DFT results

A surface Si atom (bonded to 3 N, and to O of the adsorbate; 0.3 Å below the adsorbate-free surface's top heavy atom; Si-N 1.62 to 1.79 Å, Si-adsorbate O 1.75 Å) beside intact adsorbed Si(OEt)4 on bare β-Si3N4(0001) (coverage 0.67 per nm²) was studied in r2SCAN ΔSCF on r2SCAN+rVV10 geometries (remark: its lab check passed, but had no case like this; the surface is metastable, as it has a lower form; partly dissociated, with a bond stretched by over 18%), where its core-level Si 2p3/2 binding energy (from the vacuum level of the adsorbate-free surface, calibrated to one measured line) equals 107.14 eV, its core-level Si 2p3/2 binding-energy shift (relative to the substrate's own line) equals 0.33 eV, its initial-state part of the Si 2p3/2 shift (relative to the substrate's own line) equals 0.24 eV and its final-state (screening) part of the Si 2p3/2 shift (relative to the substrate's own line) equals 0.09 eV. A surface Si atom (bonded to H and 3 Si, and to Ni of the adsorbate; 0.2 Å below the adsorbate-free surface's top heavy atom) beside the adsorbed product of the step Si-H* + Ni(iPr-amd)2 → Si-Ni(iPr-amd)* + HiPr-amd (iPr-amd = N,N'-diisopropylacetamidinato) on Si(100)-(2×1), with one H on each dimer atom (coverage 0.85 per nm²) was studied in r2SCAN ΔSCF on r2SCAN+rVV10 geometries (remark: its lab check passed, but had no case like this; the product may have lower forms), where its core-level Si 2p3/2 binding energy (from the vacuum level of the adsorbate-free surface, calibrated to one measured line) equals 104.07 eV, its core-level Si 2p3/2 binding-energy shift (relative to the substrate's own line) equals 0.22 eV, its initial-state part of the Si 2p3/2 shift (relative to the substrate's own line) equals 0.10 eV and its final-state (screening) part of the Si 2p3/2 shift (relative to the substrate's own line) equals 0.12 eV.